Formula & Space group & Method & Mean atomic volume [A^3/atom] \\
\hline
LiCdInSe3 & P1 & MS-B86bl & 28 \\